Calculated properties

| Compound | Case | Functional | Remark | Result |
|---|---|---|---|---|
| InGaZnO4 in the amorphous phase | O atom (bonded to 3 In and 1 Ga; to 2 In and 1 Ga without the defect; 2.97 Å from the defect) at interstitial H (charge -1; as H on metal; nearest metals Ga at 1.6 Å, In at 2.1 Å, In at 2.7 Å, Zn at 3.3 Å and In at 3.4 Å) | HSE06 on r2SCAN geometries | such values missed their lab check; a learned potential made the glass; usually not the lowest form at this charge | ¹⁷O QCC (C_Q) 3.60 MHz |
| AlMeCl2 adsorbed on α-quartz SiO2(0001) with 9.7 geminal silanols per nm² | molecular adsorbate, areal density 0.70 nm⁻² | ωB97M-V//r2SCAN+rVV10 | the same calculation in r2SCAN+rVV10 missed its lab check; counts from the monomer, though the vapour can be largely dimers | Ead (negative values indicate attraction to the surface) -1.49 eV |